AgVO3 (silver vanadium oxide) [Pbcm] was studied in GGA-PBE, where its density equals 3.29 g/cm³, its energy above competing phases equals 12 meV/atom and its cohesive energy equals 5.14 eV/atom. In experiments on AgVO3 (orthorhombic), the density is 5200 kg/m³.
Within r²SCAN, KCo4S4 [Cmmm] is found to have a density of 3.60 g/cm³, an energy above competing phases of 61 meV/atom, a cohesive energy of 4.09 eV/atom and a states at Fermi level of 0.19 per eV per atom.
Within r2SCAN+U, Rb3Fe2O6 (rubidium iron oxide) [P1] is found to have a density of 3.84 g/cm³.
Within r2SCAN+rVV10, LiAg2VO4 (lithium silver vanadium oxide) [Pmn2_1] is found to have a density of 5.43 g/cm³, an energy above competing phases of 26 meV/atom and a cohesive energy of 4.72 eV/atom.
Within r2SCAN+U, Li2Fe3MoO8 [C2] is found to have a density of 4.41 g/cm³ and an energy above competing phases of 96 meV/atom.
Within r²SCAN, Li2BaZn2O4 (lithium barium zinc oxide) [P4/m] is found to have a density of 5.28 g/cm³, an energy above competing phases of 8 meV/atom and a cohesive energy of 4.20 eV/atom.
Within r2SCAN+U, β-CrPO4 is found to have a density of 3.93 g/cm³.
Within r²SCAN, Zr3Ni2S2 (zirconium nickel sulfide) [I4/mmm] is found to have a density of 6.47 g/cm³, a cohesive energy of 5.60 eV/atom and a states at Fermi level of 0.579 per eV per atom.
Within r²SCAN, RbUO3 [Pm-3m] is found to have a density of 7.59 g/cm³, an energy above competing phases of -65 meV/atom and a cohesive energy of 6.13 eV/atom.
NaMo3Se3 [P63/m] was studied in r²SCAN, where its density equals 6.08 g/cm³, its energy above competing phases equals -55 meV/atom and its cohesive energy equals 4.40 eV/atom.
the Fe-Ni compound Fe3Ni [Pm-3m] was studied in r²SCAN, where its density equals 8.08 g/cm³, its energy above competing phases equals 27 meV/atom, its cohesive energy equals 4.70 eV/atom and its states at Fermi level equals 0.77 per eV per atom.
the Mg-Zr-Nb compound MgZr3Nb6 [P4mm] was studied in r²SCAN, where its density equals 7.09 g/cm³, its energy above competing phases equals 38 meV/atom, its cohesive energy equals 5.70 eV/atom and its states at Fermi level equals 1.31 per eV per atom.
Within r²SCAN, YRu3B2 [P6/mmm] (no spin) is found to have a density of 8.76 g/cm³, a cohesive energy of 6.40 eV/atom and a states at Fermi level of 0.60 per eV per atom.
BaLaNiO4 (barium lanthanum nickel oxide) [I4mm] was studied in r2SCAN+U, where its density equals 6.81 g/cm³ and its states at Fermi level equals 0.12 per eV per atom.
ZnRaSbAs [P4/nmm] was studied in r²SCAN, where its density equals 7.00 g/cm³, its energy above competing phases equals 26 meV/atom, its cohesive energy equals 2.85 eV/atom and its states at Fermi level equals 0.12 per eV per atom.
Within r²SCAN, the Hf-Ta-Co compound HfTaCo [Fmmm] is found to have a density of 14.20 g/cm³, a cohesive energy of 6.52 eV/atom and a states at Fermi level of 0.78 per eV per atom.